Calculations on TiTaNiAl9 (space group Fmm2) with PBE yield a density of 4.708 g/cm³, a mean distance to the nearest neighbour of 2.692 Å, a lattice constant a of 5.462 Å, a lattice constant b of 8.311 Å, a lattice constant c of 16.48 Å and a mean distance from the Ni site to its 12 nearest neighbours of 2.802 Å.
Calculations on CsAuF2 (space group R-3m, rhombohedral) with PBE yield a density of 7.280 g/cm³, a mean distance to the nearest neighbour of 2.692 Å, a lattice constant a of 4.116 Å, a lattice constant c of 17.16 Å and a mean distance from the Au site to its 6 nearest neighbours of 2.589 Å.
Calculations on CsCl-type AlRh with PBE yield a density of 7.967 g/cm³, a mean distance to the nearest neighbour of 2.600 Å, a lattice constant a of 3.003 Å and a mean distance from the Al site to its 8 nearest neighbours of 2.600 Å. Experimentally, it has a density of 8.1 g/cm³ (X-ray) and a = 2.986 Å (CsCl type).
With PBE+D3(BJ), we obtain for AuGaSSe (space group Cm) a density of 7.336 g/cm³, a mean distance to the nearest neighbour of 2.412 Å, a lattice constant a of 10.35 Å, a lattice constant b of 4.339 Å, a lattice constant c of 3.840 Å and a β of the conventional cell of 97.45 °.
Calculations on AlBSb2 (space group Pmma, orthorhombic) with rev-vdW-DF2 yield a density of 4.454 g/cm³, a mean distance to the nearest neighbour of 2.273 Å, a lattice constant a of 7.171 Å, a lattice constant b of 4.022 Å, a lattice constant c of 7.272 Å and a mean distance from the Sb site to its first shell of neighbours of 2.215 Å.
Calculations on Pb3In5 (space group C222, orthorhombic) with r²SCAN yield a density of 8.727 g/cm³, a mean distance to the nearest neighbour of 3.233 Å, a lattice constant a of 3.331 Å, a lattice constant b of 6.125 Å, a lattice constant c of 22.30 Å and a mean distance from the In site to its first shell of neighbours of 3.183 Å.
With PBE, we obtain for In3AlGa2As6 (space group P31m) a density of 4.993 g/cm³, a mean distance to the nearest neighbour of 2.538 Å, a lattice constant a of 7.286 Å, a lattice constant c of 6.947 Å and a mean distance from the As site to its first shell of neighbours of 2.582 Å.
Calculations on Cd2BiCl (space group R-3m, rhombohedral) with PBE yield a density of 6.662 g/cm³, a mean distance to the nearest neighbour of 3.057 Å, a lattice constant a of 4.373 Å, a lattice constant c of 21.19 Å and a mean distance from the Bi site to its 6 nearest neighbours of 3.032 Å.